Simulation summary

Compound, Case, Method, Remark, Result
gas-phase dissociation RuCpCl(CO) → RuCp(CO) + Cl, -, PBE0-D3(BJ)//ωB97X-D3(BJ), not checked against measurements, bond dissociation energy at 0 K 4.03 eV
"aniline adsorbed on Si(100)-(2×1), with one NH2 and one H on each dimer, and every NH2 on the same side of the row", "coverage 0.85 per nm², intact", r2SCAN+rVV10, -, net Bader charge on the adsorbate 0.00 e; vacuum level shift on adsorption 0.13 eV